1. 4H-SiC (P63mc), complex formed by a N interstitial and a N interstitial, 4H polytype, charge +1, spin 1/2, about C1 symmetry, nucleus: C with 4 Si at 1.79 to 1.90 Å, 2.81 Å from the atom with the most spin: HSE (remark: this charge is never the stable one) isotropic ¹³C hyperfine coupling a 17.9 MHz, axial ¹³C hyperfine coupling b (A∥ = a + 2b) 3.72 MHz, net spin on the atom (in its Voronoi cell) 0.032 electrons, net s spin on the atom (in its PAW sphere) 0.003 electrons, net p spin on the atom (in its PAW sphere) 0.019 electrons